formula	functional	remark	rate constant k_hop(25 °C) per path, easiest direction [s⁻¹]	rate constant k_hop(100 °C) per path, easiest direction [s⁻¹]	rate constant k_hop(250 °C) per path, easiest direction [s⁻¹]	rate constant k_hop(400 °C) per path, easiest direction [s⁻¹]
single Mo adatom on Cu(100) with Ag in a quarter of its top layer	transition-state theory on RPBE with r²SCAN+rVV10's prefactor	not checked against measurements; the adatom is metastable, as it's lower once it enters or rearranges the surface; the added element's arrangement is assumed	370000	9.2e+06	3.7e+08	2.8e+09